We ran transition-state theory with Eckart tunneling on PW6B95-D3(BJ)//ωB97X-D3(BJ) on the gas-phase ligand exchange Mo(CH2CHCH2)Cp(CO)2 + AlCl3 → MoCpCl(CO)2 + Al(CH2CHCH2)Cl2 (remark: not checked against measurements; in ωB97M-V at 300 °C it's limited by the products' separation, so only an upper bound) and found that its log10 of the bimolecular rate constant in cm³/(molecule·s) at 100 °C (high-pressure limit) is -28.5, its log10 of the bimolecular rate constant in cm³/(molecule·s) at 200 °C (high-pressure limit) is -24.0, its log10 of the bimolecular rate constant in cm³/(molecule·s) at 300 °C (high-pressure limit) is -21.1 and its log10 of the bimolecular rate constant in cm³/(molecule·s) at 400 °C (high-pressure limit) is -19.0. When the exchange reaction AlF₃(g) + SiH₂I₂(g) → AlF₂I(g) + SiH₂FI(g) is calculated with transition-state theory with Eckart tunneling on PBE0-D3(BJ)//ωB97X-D3(BJ) (remark: not checked against measurements; overstated, as the saddle lies below the reactants), the log10 of the bimolecular rate constant in cm³/(molecule·s) at 100 °C (high-pressure limit) is -13.5, the log10 of the bimolecular rate constant in cm³/(molecule·s) at 200 °C (high-pressure limit) is -13.7, the log10 of the bimolecular rate constant in cm³/(molecule·s) at 300 °C (high-pressure limit) is -13.8 and the log10 of the bimolecular rate constant in cm³/(molecule·s) at 400 °C (high-pressure limit) is -13.8. When the gas-phase protolysis Pt(MeCp)(CH3)3 + HCOOH → Pt(HCOO)(MeCp)(CH3)2 + CH4 is calculated with transition-state theory with Eckart tunneling on PW6B95-D3(BJ)//ωB97X-D3(BJ) (remark: the same calculation in ωB97M-V missed its lab check on rates), the log10 of the bimolecular rate constant in cm³/(molecule·s) at 100 °C (high-pressure limit) is -35.6, the log10 of the bimolecular rate constant in cm³/(molecule·s) at 200 °C (high-pressure limit) is -31.3, the log10 of the bimolecular rate constant in cm³/(molecule·s) at 300 °C (high-pressure limit) is -28.5 and the log10 of the bimolecular rate constant in cm³/(molecule·s) at 400 °C (high-pressure limit) is -26.5. When the formation of NiHI(PF₃)₃ from Ni(PF₃)₃ and HI by gas-phase oxidative addition is calculated with transition-state theory with Eckart tunneling on PW6B95-D3(BJ)//ωB97X-D3(BJ) (remark: the same calculation in ωB97M-V missed its lab check on rates; in ωB97M-V at 300 °C it's limited by collisions, so only an upper bound; overstated, as the saddle lies below the reactants; may be far slower at low pressure), the log10 of the bimolecular rate constant in cm³/(molecule·s) at 100 °C (high-pressure limit) is -9.6, the log10 of the bimolecular rate constant in cm³/(molecule·s) at 200 °C (high-pressure limit) is -9.6, the log10 of the bimolecular rate constant in cm³/(molecule·s) at 300 °C (high-pressure limit) is -9.7 and the log10 of the bimolecular rate constant in cm³/(molecule·s) at 400 °C (high-pressure limit) is -10.1. When vapor-phase CH₄ addition to MoO₂Br₂ producing Mo(CH₃O)(OH)Br₂ is calculated with transition-state theory with Eckart tunneling on PW6B95-D3(BJ)//ωB97X-D3(BJ) (remark: not checked against measurements; needs a change of spin, so may be far slower; may be far slower at low pressure; a path in another spin may be far faster), the base-10 logarithm of the bimolecular rate constant in cm³ molecule⁻¹ s⁻¹ for the singlet path at 100 °C in the high-pressure limit is -59.1, the base-10 logarithm of the bimolecular rate constant in cm³ molecule⁻¹ s⁻¹ for the singlet path at 200 °C in the high-pressure limit is -49.4, the base-10 logarithm of the bimolecular rate constant in cm³ molecule⁻¹ s⁻¹ for the singlet path at 300 °C in the high-pressure limit is -43.1 and the base-10 logarithm of the bimolecular rate constant in cm³ molecule⁻¹ s⁻¹ for the singlet path at 400 °C in the high-pressure limit is -38.6. When the gas-phase conversion of MoCl₄ to MoCl₃I via protonolysis by HI with release of HCl is calculated with transition-state theory with Eckart tunneling on PBE0-D3(BJ)//ωB97X-D3(BJ) (remark: the same calculation in ωB97M-V missed its lab check on rates), the log10 of the bimolecular rate constant in cm³/(molecule·s) at 100 °C (high-pressure limit) is -20.0, the log10 of the bimolecular rate constant in cm³/(molecule·s) at 200 °C (high-pressure limit) is -18.4, the log10 of the bimolecular rate constant in cm³/(molecule·s) at 300 °C (high-pressure limit) is -17.3 and the log10 of the bimolecular rate constant in cm³/(molecule·s) at 400 °C (high-pressure limit) is -16.5. When the gas-phase ligand exchange RhCl(CO)2 + SiH2Cl2 → RhH(CO)2 + SiHCl3 is calculated with transition-state theory with Eckart tunneling on PBE0-D3(BJ)//ωB97X-D3(BJ) (remark: not checked against measurements; overstated, as the saddle lies below the reactants), the log10 of the bimolecular rate constant in cm³/(molecule·s) at 100 °C (high-pressure limit) is -9.6, the log10 of the bimolecular rate constant in cm³/(molecule·s) at 200 °C (high-pressure limit) is -10.0, the log10 of the bimolecular rate constant in cm³/(molecule·s) at 300 °C (high-pressure limit) is -10.7 and the log10 of the bimolecular rate constant in cm³/(molecule·s) at 400 °C (high-pressure limit) is -11.3. When the gas-phase reaction HfCpCl3 + Si(OH)2(OSiH3)2 → Hf(OSi(OH)(OSiH3)2)CpCl2 + HCl (second reactant: a molecular model of a geminal silanol; surface modeled: silica) is calculated with transition-state theory with Eckart tunneling on r2SCAN-D4//ωB97X-D3(BJ) (remark: not checked against measurements; overstated, as the saddle lies below the reactants), the log10 of the bimolecular rate constant in cm³/(molecule·s) at 100 °C (high-pressure limit) is -16.9, the log10 of the bimolecular rate constant in cm³/(molecule·s) at 200 °C (high-pressure limit) is -17.1, the log10 of the bimolecular rate constant in cm³/(molecule·s) at 300 °C (high-pressure limit) is -17.2 and the log10 of the bimolecular rate constant in cm³/(molecule·s) at 400 °C (high-pressure limit) is -17.2. We ran transition-state theory with Eckart tunneling on PBE0-D3(BJ)//ωB97X-D3(BJ) on the protonolysis reaction WF₆ + HN(CH₃)₂ → W(N(CH₃)₂)F₅ + HF in the gas phase (remark: the same calculation in ωB97M-V missed its lab check on rates) and found that its log10 of the bimolecular rate constant in cm³/(molecule·s) at 100 °C (high-pressure limit) is -26.1, its log10 of the bimolecular rate constant in cm³/(molecule·s) at 200 °C (high-pressure limit) is -23.7, its log10 of the bimolecular rate constant in cm³/(molecule·s) at 300 °C (high-pressure limit) is -22.0 and its log10 of the bimolecular rate constant in cm³/(molecule·s) at 400 °C (high-pressure limit) is -20.8. We ran transition-state theory with Eckart tunneling on r2SCAN-D4//ωB97X-D3(BJ) on the gas-phase reaction HfCpCl3 + SiF(OH)(OSiH3)2 → Hf(OSiF(OSiH3)2)Cl3 + CpH (second reactant: a molecular model of a silanol beside a fluoride; surface modeled: silica) (remark: not checked against measurements; another of the model's groups binds in the highest saddle, which may lie too low) and found that its log10 of the bimolecular rate constant in cm³/(molecule·s) at 100 °C (high-pressure limit) is -23.9, its log10 of the bimolecular rate constant in cm³/(molecule·s) at 200 °C (high-pressure limit) is -22.7, its log10 of the bimolecular rate constant in cm³/(molecule·s) at 300 °C (high-pressure limit) is -21.9 and its log10 of the bimolecular rate constant in cm³/(molecule·s) at 400 °C (high-pressure limit) is -21.3. When the gas-phase reaction Al(CH3)3 + Si(OH)2(OSiH3)2 → Al(OSi(OH)(OSiH3)2)(CH3)2 + CH4 (second reactant: a molecular model of a geminal silanol; surface modeled: silica) is calculated with transition-state theory with Eckart tunneling on ωB97M-V//ωB97X-D3(BJ) (remark: not checked against measurements; overstated, as the saddle lies below the reactants), the log10 of the bimolecular rate constant in cm³/(molecule·s) at 100 °C (high-pressure limit) is -12.1, the log10 of the bimolecular rate constant in cm³/(molecule·s) at 200 °C (high-pressure limit) is -12.8, the log10 of the bimolecular rate constant in cm³/(molecule·s) at 300 °C (high-pressure limit) is -13.2 and the log10 of the bimolecular rate constant in cm³/(molecule·s) at 400 °C (high-pressure limit) is -13.5. When the protonolysis reaction TiI₄ + (CH₃)₃CNH₂ → Ti((CH₃)₃CNH)I3 + HI in the gas phase is calculated with transition-state theory with Eckart tunneling on r2SCAN-D4//ωB97X-D3(BJ) (remark: the same calculation in ωB97M-V missed its lab check on rates), the log10 of the bimolecular rate constant in cm³/(molecule·s) at 100 °C (high-pressure limit) is -19.9, the log10 of the bimolecular rate constant in cm³/(molecule·s) at 200 °C (high-pressure limit) is -18.8, the log10 of the bimolecular rate constant in cm³/(molecule·s) at 300 °C (high-pressure limit) is -18.1 and the log10 of the bimolecular rate constant in cm³/(molecule·s) at 400 °C (high-pressure limit) is -17.6. When the gas-phase protolysis Si(CH3)3(N(CH3)2) + HCl → SiCl(CH3)3 + HN(CH3)2 is calculated with transition-state theory with Eckart tunneling on CCSD(T)//ωB97X-D3(BJ) (remark: the same calculation in ωB97M-V missed its lab check on rates; overstated, as the saddle lies below the reactants), the log10 of the bimolecular rate constant in cm³/(molecule·s) at 100 °C (high-pressure limit) is -16.8, the log10 of the bimolecular rate constant in cm³/(molecule·s) at 200 °C (high-pressure limit) is -16.3, the log10 of the bimolecular rate constant in cm³/(molecule·s) at 300 °C (high-pressure limit) is -15.9 and the log10 of the bimolecular rate constant in cm³/(molecule·s) at 400 °C (high-pressure limit) is -15.6. When the gas-phase abstraction Ir(acac)(cod) + H → Ir(CH3C(O)CHC(CH2)O)(cod) + H2 (acac: acetylacetonate, cod: 1,5-cyclooctadiene) is calculated with transition-state theory with Eckart tunneling on PW6B95-D3(BJ)//ωB97X-D3(BJ) (remark: not checked against measurements), the log10 of the bimolecular rate constant in cm³/(molecule·s) at 100 °C (high-pressure limit) is -13.3, the log10 of the bimolecular rate constant in cm³/(molecule·s) at 200 °C (high-pressure limit) is -12.8, the log10 of the bimolecular rate constant in cm³/(molecule·s) at 300 °C (high-pressure limit) is -12.4 and the log10 of the bimolecular rate constant in cm³/(molecule·s) at 400 °C (high-pressure limit) is -12.1. When the exchange reaction MoF₆(g) + BH₃(g) → MoHF₅(g) + BH₂F(g) is calculated with transition-state theory with Eckart tunneling on PBE0-D3(BJ)//ωB97X-D3(BJ) (remark: not checked against measurements), the log10 of the bimolecular rate constant in cm³/(molecule·s) at 100 °C (high-pressure limit) is -15.6, the log10 of the bimolecular rate constant in cm³/(molecule·s) at 200 °C (high-pressure limit) is -14.9, the log10 of the bimolecular rate constant in cm³/(molecule·s) at 300 °C (high-pressure limit) is -14.4 and the log10 of the bimolecular rate constant in cm³/(molecule·s) at 400 °C (high-pressure limit) is -14.0. When vapor-phase SiH₄ addition to OsO₄ producing OsO₂(SiH₃O)(OH) is calculated with transition-state theory with Eckart tunneling on PW6B95-D3(BJ)//ωB97X-D3(BJ) (remark: not checked against measurements; may be far slower at low pressure), the log10 of the bimolecular rate constant in cm³/(molecule·s) at 100 °C (high-pressure limit) is -21.5, the log10 of the bimolecular rate constant in cm³/(molecule·s) at 200 °C (high-pressure limit) is -19.5, the log10 of the bimolecular rate constant in cm³/(molecule·s) at 300 °C (high-pressure limit) is -18.2 and the log10 of the bimolecular rate constant in cm³/(molecule·s) at 400 °C (high-pressure limit) is -17.3. We ran transition-state theory with Eckart tunneling on PW6B95-D3(BJ)//ωB97X-D3(BJ) on the gas-phase reaction Si(OCH3)3(CH2CH2CH3) + Si(OH)(OSiH3)3 → Si(OCH3)2(CH2CH2CH3)(OSi(OSiH3)3) + CH3OH (second reactant: a molecular model of a lone silanol; surface modeled: silica) (remark: not checked against measurements) and found that its log10 of the bimolecular rate constant in cm³/(molecule·s) at 100 °C (high-pressure limit) is -26.2, its log10 of the bimolecular rate constant in cm³/(molecule·s) at 200 °C (high-pressure limit) is -24.6, its log10 of the bimolecular rate constant in cm³/(molecule·s) at 300 °C (high-pressure limit) is -23.6 and its log10 of the bimolecular rate constant in cm³/(molecule·s) at 400 °C (high-pressure limit) is -22.8. When the vapor-phase exchange reaction of Si(CH₃)₃(N(CH₃)₂) with AlH₃ producing SiH(CH₃)₂(N(CH₃)₂) and AlH₂(CH₃) is calculated with transition-state theory with Eckart tunneling on CCSD(T)//ωB97X-D3(BJ) (remark: not checked against measurements), the log10 of the bimolecular rate constant in cm³/(molecule·s) at 100 °C (high-pressure limit) is -26.1, the log10 of the bimolecular rate constant in cm³/(molecule·s) at 200 °C (high-pressure limit) is -23.8, the log10 of the bimolecular rate constant in cm³/(molecule·s) at 300 °C (high-pressure limit) is -22.3 and the log10 of the bimolecular rate constant in cm³/(molecule·s) at 400 °C (high-pressure limit) is -21.2. When the gas-phase reaction Ru(chd)(CO)2 + Si(OOH)(OSiH3)3 → RuH(OOSi(OSiH3)3)(chd)(CO)2 (second reactant: a molecular model of a hydroperoxide; surface modeled: silica; chd: 1,3-cyclohexadiene) is calculated with transition-state theory with Eckart tunneling on PW6B95-D3(BJ)//ωB97X-D3(BJ) (remark: not checked against measurements), the log10 of the bimolecular rate constant in cm³/(molecule·s) at 100 °C (high-pressure limit) is -24.7, the log10 of the bimolecular rate constant in cm³/(molecule·s) at 200 °C (high-pressure limit) is -23.3, the log10 of the bimolecular rate constant in cm³/(molecule·s) at 300 °C (high-pressure limit) is -22.3 and the log10 of the bimolecular rate constant in cm³/(molecule·s) at 400 °C (high-pressure limit) is -21.6. We ran transition-state theory with Eckart tunneling on CCSD(T)//ωB97X-D3(BJ) on vapor-phase SiH₄ addition to MoO₂I₂ producing Mo(SiH₃O)(OH)I₂ (remark: not checked against measurements; needs a change of spin, so may be far slower; may be far slower at low pressure; a path in another spin may be far faster; its basis overbinds saddles with such heavy atoms, so the barrier is probably too low) and found that its base-10 logarithm of the bimolecular rate constant in cm³ molecule⁻¹ s⁻¹ for the singlet path at 100 °C in the high-pressure limit is -36.8, its base-10 logarithm of the bimolecular rate constant in cm³ molecule⁻¹ s⁻¹ for the singlet path at 200 °C in the high-pressure limit is -32.1, its base-10 logarithm of the bimolecular rate constant in cm³ molecule⁻¹ s⁻¹ for the singlet path at 300 °C in the high-pressure limit is -28.9 and its base-10 logarithm of the bimolecular rate constant in cm³ molecule⁻¹ s⁻¹ for the singlet path at 400 °C in the high-pressure limit is -26.6. We ran transition-state theory with Eckart tunneling on PBE0-D3(BJ)//ωB97X-D3(BJ) on gas-phase silyl group transfer between SiCl(CH₃)₃ and SiH₄ producing CH₃Si(CH₃)₂SiH₃ and HCl (remark: not checked against measurements) and found that its log10 of the bimolecular rate constant in cm³/(molecule·s) at 100 °C (high-pressure limit) is -44.4, its log10 of the bimolecular rate constant in cm³/(molecule·s) at 200 °C (high-pressure limit) is -37.6, its log10 of the bimolecular rate constant in cm³/(molecule·s) at 300 °C (high-pressure limit) is -33.1 and its log10 of the bimolecular rate constant in cm³/(molecule·s) at 400 °C (high-pressure limit) is -30.0. When gas-phase silyl group transfer between TiF₄ and SiHCl₃ producing Ti(SiCl₃)F₃ and HF is calculated with transition-state theory with Eckart tunneling on PW6B95-D3(BJ)//ωB97X-D3(BJ) (remark: not checked against measurements), the log10 of the bimolecular rate constant in cm³/(molecule·s) at 100 °C (high-pressure limit) is -43.9, the log10 of the bimolecular rate constant in cm³/(molecule·s) at 200 °C (high-pressure limit) is -37.7, the log10 of the bimolecular rate constant in cm³/(molecule·s) at 300 °C (high-pressure limit) is -33.5 and the log10 of the bimolecular rate constant in cm³/(molecule·s) at 400 °C (high-pressure limit) is -30.6. We ran transition-state theory with Eckart tunneling on PW6B95-D3(BJ)//ωB97X-D3(BJ) on the gas-phase silylation Ru(CH3)Cp(CO)2 + SiH4 → Ru(SiH3)Cp(CO)2 + CH4 (remark: not checked against measurements; part of the path wasn't followed, so the barrier may be higher) and found that its log10 of the bimolecular rate constant in cm³/(molecule·s) at 100 °C (high-pressure limit) is -34.5, its log10 of the bimolecular rate constant in cm³/(molecule·s) at 200 °C (high-pressure limit) is -29.9, its log10 of the bimolecular rate constant in cm³/(molecule·s) at 300 °C (high-pressure limit) is -26.9 and its log10 of the bimolecular rate constant in cm³/(molecule·s) at 400 °C (high-pressure limit) is -24.7. When the gas-phase ligand exchange Ir(acac)(CO)2 + Si2H6 → IrH(CO)2 + CH3C(O)CHC(CH3)OSiH2SiH3 (acac: acetylacetonate) is calculated with transition-state theory with Eckart tunneling on r2SCAN-D4//ωB97X-D3(BJ) (remark: not checked against measurements), the log10 of the bimolecular rate constant in cm³/(molecule·s) at 100 °C (high-pressure limit) is -30.4, the log10 of the bimolecular rate constant in cm³/(molecule·s) at 200 °C (high-pressure limit) is -25.7, the log10 of the bimolecular rate constant in cm³/(molecule·s) at 300 °C (high-pressure limit) is -23.4 and the log10 of the bimolecular rate constant in cm³/(molecule·s) at 400 °C (high-pressure limit) is -22.1.